The Br–vacancy complex in Al (Fm-3m) (nearest neighbors of Br: 12 Al) was studied in r²SCAN+rVV10 on rescaled r²SCAN geometries (remark: not checked against measurements; the small cell strains the interstitial, raising its energy), where its ZPE-uncorrected E_bind(Br_i–vacancy) with attraction taken as positive equals 3.52 eV and its energy released when the vacancy captures an interstitial Br atom (positive if exothermic, with r²SCAN zero-point correction) equals 3.54 eV.